Calculations on Li₃BaYCd₂Sb₄ (0001) (P3m1) with r2SCAN meta-GGA yield a surface energy of 0.39 J/m2. Calculations on the (114) surface of CsZn2P2 (I4/mmm) with r2SCAN meta-GGA yield a work function of 3.55 eV. Calculations on Mg₂Mn(CN₂)₃ (P6₃/mcm) with r2SCAN meta-GGA yield an energy of formation of -0.60 eV/atom. Calculations on VMoO5F (Pc) with r2SCAN meta-GGA yield a density of 3.99 g/cm³, an energy above competing phases of 29 meV/atom and a cohesive energy of 5.50 eV/atom. With r2SCAN, from the optical spectrum, we obtain for LiSc₂Cu intermetallic (F4̄3m) a plasma energy of the free electrons of 1.71 eV. With r2SCAN meta-GGA, we obtain for zinc cobalt sulfide (Zn₄CoS₅) (I4̄) a net moment of 0.00 μB/atom. With r2SCAN+rVV10, we obtain for BiTiSbO₆ (P312) a bulk modulus of 153 GPa. With HSE06 hybrid DFT, we obtain for sodium copper oxide (Na₅Cu₇O₆) (Immm) (temperature: 300) a lattice thermal conductivity in its best direction at 300 K by the Boltzmann equation in HSE06 of 2.23 W/(m K), a mean lattice thermal conductivity with one isotope of each element at 300 K by the Boltzmann equation in HSE06 of 1.96 W/(m K), a share of the heat-carrying phonons' scattering that is by four-phonon collisions at 300 K by the Boltzmann equation in HSE06 of 9.4 %, a free path beyond which half of the heat is carried at 300 K by the Boltzmann equation in HSE06 of 29.2 nm, a lattice thermal conductivity along a at 300 K by the Boltzmann equation in HSE06 of 2.23 W/(m K) and a lattice thermal conductivity along b at 300 K by the Boltzmann equation in HSE06 of 1.74 W/(m K). Calculations on MgCu5Cd4 (P4/m) with r2SCAN meta-GGA yield a shear modulus of 31 GPa and a Young's modulus of 84 GPa. With r2SCAN meta-GGA, we obtain for YTa₂O₅N (Pc) (gap: HSE06, wavelength: 589, thickness: 500) a theoretical Kane energy of the transition across the least direct gap of 0.24 eV. Calculations on indium aluminum sulfide (In₂AlS₄) (Fd3̄m) with r2SCAN meta-GGA yield a least plasma energy over polarisations of 3.69 eV, a ratio of the second-greatest to the greatest of the three principal plasma energies of 1, a share of sunlight that a flat surface absorbs of 63 %, a transmittance of daylight through a film 10 nm thick of 93 %, a plasmonic quality −ε1/ε2 at 633 nm of 0.00 and a reflectance at 633 nm of 6 %. With a learned potential, harmonic, on a structure that the potential relaxed and DFT didn't, we obtain for zirconium gallium nitride (Zr₂GaN) (P6₃/mmc) (element: Ga) a lowest optical phonon at Γ (negative if imaginary) by a learned potential of 79 cm⁻¹, a highest phonon at Γ without the LO shift by a learned potential of 540 cm⁻¹, a lowest phonon among the waves that double the cell (negative if imaginary) by a learned potential of 48 cm⁻¹, a most imaginary phonon (negative, or 0 if there is none) by a learned potential of 0 cm⁻¹, a top of the phonon spectrum by a learned potential of 547 cm⁻¹ and a mean phonon frequency by a learned potential of 260 cm⁻¹. With r2SCAN+DMFT at 600 K with a fixed double counting, we obtain for Sr7LaV4O16 (P4mm) (double counting: fixed, bands: r2scan, kelvin: 600) (remark: with mostly assumed scattering) a paramagnet's electronic thermal conductivity at 600 K by DMFT of 4.3 W/(m K). With r2SCAN meta-GGA, we obtain for sodium metaborate (NaBO₂) (P6₃/m) a shear modulus of 13 GPa and a Young's modulus of 35 GPa. With r2SCAN+U, we obtain for sodium copper titanium oxide (Na₂CuTiO₄) (P1̄) a bulk modulus of 113 GPa. With r2SCAN, harmonic, we obtain for beta-Al2TiO5 (Cmcm) a lowest optical phonon at Γ (negative if imaginary) by r2SCAN of 167 cm⁻¹, a highest phonon at Γ without the LO shift by r2SCAN of 896 cm⁻¹, a lowest frequency by r2SCAN among the waves that double the primitive cell (negative if imaginary) of 89 cm⁻¹, a most imaginary phonon (negative, or 0 if there is none) by r2SCAN of 0 cm⁻¹, a top of the phonon spectrum by r2SCAN of 957 cm⁻¹ and a mean phonon frequency by r2SCAN of 457 cm⁻¹. Calculations on MgNi2O3 (Immm) with r2SCAN+U yield a free path beyond which half of the heat is carried at 300 K by the Boltzmann equation in r2SCAN+U of 327.3 nm and a share of the heat-carrying phonons' scattering that is by four-phonon collisions at 300 K by the Boltzmann equation in r2SCAN+U of 6.0 %. With HSE06 hybrid DFT, we obtain for RbB2AsO6 (Pna21) a theoretical least direct gap of 6.60 eV and a theoretical band gap with spin-orbit coupling of 6.47 eV. With Boltzmann equation in r2SCAN, with Ga's mass set to 114.8, we obtain for copper mercury gallium sulfide (CuHg₂GaS₄) (I4̄2m) (temperature: 300, mass of: Ga, mass: 114.8) a share of the lattice thermal conductivity that is tunnelling between modes at 300 K by the Boltzmann equation in r2SCAN, with one element's mass changed of 12.00 %, a share of the heat-carrying phonons' scattering that is by four-phonon collisions at 300 K by the Boltzmann equation in r2SCAN, with one element's mass changed of 34.0 %, a free path beyond which half of the heat is carried at 300 K by the Boltzmann equation in r2SCAN, with one element's mass changed of 7.0 nm, a lattice thermal conductivity along a at 300 K by the Boltzmann equation in r2SCAN, with one element's mass changed of 1.49 W/(m K), a lattice thermal conductivity along b at 300 K by the Boltzmann equation in r2SCAN, with one element's mass changed of 1.49 W/(m K) and a lattice thermal conductivity along c at 300 K by the Boltzmann equation in r2SCAN, with one element's mass changed of 0.73 W/(m K). With r2SCAN meta-GGA, we obtain for Ce2Ta3Nb3Se6S6 (P-62m) (remark: the magnetic order is undecided) a largest atomic moment of 1.03 μB and a magnetisation of 0.05 T. Calculations on Na2LiCa3Mg3Sb2PTe3 (P31m) with r2SCAN meta-GGA yield an energy of formation of -1.14 eV/atom. With derived from first-order quasi-harmonic phonons in HSE06 (with r2SCAN's k-mesh correction), we obtain for orthorhombic-I ZrO2 (Pbca) a mismatch between 5 × 10⁻⁶/K and the mean linear thermal expansion from 300 to 1000 K by HSE06 of 1.7 10⁻⁶/K. With r2SCAN meta-GGA, we obtain for pyrochlore-type tungsten(VI) oxide (111) (remark: may be polar) a surface energy of 2.04 J/m2. With r2SCAN-L, we obtain for lanthanum bismuth hafnium oxide (LaBiHf₂O₇) (Cc) (element: O) a mean shielding of ¹⁷O of -93 ppm and a spread of ¹⁷O's shielding between its sites of 209 ppm.